{"formula": "paramontroseite VO2", "sg": "Pnma", "case": "+3.6% shear strain between [001] and [100]", "xc": "DFT (LDA)", "density of states within about 0.4 eV of the Fermi level [states/eV per atom]": 0.613, "spin polarisation near the Fermi level [%]": 63.70, "largest spin moment on one atom [μB]": 0.979}
{"formula": "tetragonal CGe₂Pb₅", "sg": "I-42m", "xc": "DFT-HSE06", "density of states within about 0.4 eV of the Fermi level [states/eV per atom]": 0.192}
{"formula": "Ca4Ag3AuSb4", "sg": "Imm2", "xc": "r2SCAN+SOC", "density of states within about 0.4 eV of the Fermi level [states/eV per atom]": 0.084}
{"formula": "TaCo3Al2", "sg": "P4/mmm", "xc": "DFT-r2SCAN", "density of states within about 0.4 eV of the Fermi level [states/eV per atom]": 0.500, "highest zone-centre vibration of the computed cell [cm⁻¹]": 409.7}
{"formula": "NbO2", "sg": "P63/mmc", "xc": "SCAN+rVV10", "density of states within about 0.4 eV of the Fermi level [states/eV per atom]": 0.659}
{"formula": "L12 CrPd3", "sg": "Pm-3m", "case": "-1% uniaxial strain along [001]", "xc": "DFT-PBEsol", "density of states within about 0.4 eV of the Fermi level [states/eV per atom]": 1.151, "highest zone-centre vibration of the computed cell [cm⁻¹]": 261.0, "largest spin moment on one atom [μB]": 3.013, "energy relative to the unstrained cell [meV/atom]": 0.550, "uniaxial stress, positive in tension [GPa]": -1.268}
{"formula": "tetragonal ScFe₂WN", "sg": "P4/mmm", "xc": "TM", "density of states within about 0.4 eV of the Fermi level [states/eV per atom]": 0.661, "largest spin moment on one atom [μB]": 1.898}
{"formula": "orthorhombic SnZnCu₂Se₂S₂", "sg": "Cmm2", "xc": "mBEEF", "density of states within about 0.4 eV of the Fermi level [states/eV per atom]": 0.158}
{"formula": "hexagonal CuS", "sg": "P6₃mc", "case": "biaxially strained by +2.4% in the (0001) plane", "xc": "r2SCAN+D3(BJ)-ATM", "density of states within about 0.4 eV of the Fermi level [states/eV per atom]": 0.790, "energy relative to the unstrained cell [meV/atom]": 7.749, "mean in-plane stress, positive in tension [GPa]": 2.939}
{"formula": "Y2LuCd3", "sg": "P-3m1", "xc": "DFT-PBEsol", "density of states within about 0.4 eV of the Fermi level [states/eV per atom]": 0.887, "energy of mixing from YCd and LuCd in the Pm-3m structure [meV/atom]": -1.115}
{"formula": "orthorhombic W₂Ni₂TiHf", "sg": "Imm2", "xc": "HSE12s", "density of states within about 0.4 eV of the Fermi level [states/eV per atom]": 0.713, "shear modulus (Hill average) [GPa]": 71.40, "Young's modulus (Hill average) [GPa]": 191.8, "highest zone-centre vibration of the computed cell [cm⁻¹]": 300.1, "Poisson's ratio (Hill average)": 0.343, "longitudinal speed of sound in a polycrystal [km/s]": 4.817}
{"formula": "orthorhombic In₂Ti₅Hf", "sg": "Cmmm", "xc": "DFT-r2SCAN", "remark": "doubtful: the average over energy may be far from the value at the Fermi level itself, and can even change the other way", "density of states within about 0.4 eV of the Fermi level [states/eV per atom]": 0.993}
{"formula": "monoclinic MoV₂Te₆", "sg": "C2/m", "xc": "DFT-HSE06", "density of states within about 0.4 eV of the Fermi level [states/eV per atom]": 0.262}
{"formula": "orthorhombic In₃Rh₄Pd₂Gd₃", "sg": "Imm2", "xc": "DFT-r2SCAN", "density of states within about 0.4 eV of the Fermi level [states/eV per atom]": 0.544, "spin polarisation near the Fermi level [%]": 4.74, "highest zone-centre vibration of the computed cell [cm⁻¹]": 169.4, "largest spin moment on one atom [μB]": 7.098}
{"formula": "cubic perovskite NbBaO₃", "xc": "r2SCAN+rVV10", "density of states within about 0.4 eV of the Fermi level [states/eV per atom]": 0.253}
{"formula": "tetragonal Ga₂AgRh₃", "sg": "P4/mmm", "xc": "optB86b-vdW", "density of states within about 0.4 eV of the Fermi level [states/eV per atom]": 0.499}
{"formula": "orthorhombic Ti₂Zr₂CN", "sg": "Cmmm", "xc": "DFT-r2SCAN", "density of states within about 0.4 eV of the Fermi level [states/eV per atom]": 0.539, "highest zone-centre vibration of the computed cell [cm⁻¹]": 638.2, "energy of mixing from Zr4CN and Ti4CN in the Cmmm structure [meV/atom]": 6.362}
{"formula": "orthorhombic GaCuLa", "sg": "Imm2", "xc": "r2SCAN-L", "density of states within about 0.4 eV of the Fermi level [states/eV per atom]": 0.593}
{"formula": "Zr3CuAu2Ga3Sn3", "sg": "P-1", "xc": "DFT-PBEsol", "density of states within about 0.4 eV of the Fermi level [states/eV per atom]": 0.406, "shear modulus (Hill average) [GPa]": 44.30, "Young's modulus (Hill average) [GPa]": 118.1, "highest zone-centre vibration of the computed cell [cm⁻¹]": 227.0, "energy of mixing from ZrAuGaSn and ZrCuGaSn in the Pmmm structure [meV/atom]": 4.162, "Poisson's ratio (Hill average)": 0.333}
{"formula": "tetragonal SnRh₂Cr", "sg": "I4/mmm", "xc": "PBEsol+SOC", "density of states within about 0.4 eV of the Fermi level [states/eV per atom]": 0.632, "largest spin moment on one atom [μB]": 2.768, "largest orbital moment on one atom, in size [μB]": 0.001}
{"formula": "tetragonal WCr₃Sb₈", "sg": "P422", "xc": "r2SCAN+SOC", "density of states within about 0.4 eV of the Fermi level [states/eV per atom]": 0.511, "largest spin moment on one atom [μB]": 3.800, "largest orbital moment on one atom, in size [μB]": 0.042}
{"formula": "Lu6NbO12", "sg": "R-3", "xc": "DFT-HSE06", "density of states within about 0.4 eV of the Fermi level [states/eV per atom]": 0.410}
{"formula": "HfTiNi3W", "sg": "R3m", "xc": "DFT-HSE06", "density of states within about 0.4 eV of the Fermi level [states/eV per atom]": 0.704, "shear modulus (Hill average) [GPa]": 67.25, "Young's modulus (Hill average) [GPa]": 181.2, "highest zone-centre vibration of the computed cell [cm⁻¹]": 333.9, "energy of mixing from HfTiNi4 and HfTiW4 in the F-43m structure [meV/atom]": 146.3, "Poisson's ratio (Hill average)": 0.347}
{"formula": "ZrW2AlC2", "sg": "P63/mmc", "case": "on the lattice of ZrTa2AlC2", "xc": "DFT-HSE06", "density of states within about 0.4 eV of the Fermi level [states/eV per atom]": 0.408}